HISS run on H-decorated V_O near the interface of SiO2 on relaxed (unstrained) Si0.5Ge0.5(001), 0.0 Å into the a-SiO2 from interface 1 (remark: one site in one model; the same calculation in HSE06 missed its lab check) finished: transition level above valence band of Si0.5Ge0.5 (+1/-1) = 0.60 eV